Computed values

Crystal	Space group	Case	Functional	Volume [A^3/atom]
ZnPbTi4N2	P-6m2	-0.8% biaxial strain in the (0001) plane	CHGNet 0.3.0 (machine-learned potential)	14
TiV2Cu	P4mm	-	MS-B86bl	14